Calculated properties

Calculations on those unreacted O-H bonds that were held in place (4 per cell) around the step O-H* + SiMe3(OEt) → O-SiMe2(OEt)* + CH4 on α-cristobalite SiO2(101) with 4.9 single silanols per nm² (1.6 nm² cell) with finite-field PBEsol (remark: not checked against measurements; each bond is taken as a local mode) yield a total IR int. of their str. modes (before step, out-of-plane E-field) of 24 km/mol.